Calculated properties

1. BiC3N6Y (R3c, #161): CAM-B3LYP (remark: doubtful: it includes the strain energy of another functional's geometry) mixing energy relative to Y2C3N6 and Bi2C3N6 in the R-3c structure -5.840 meV/atom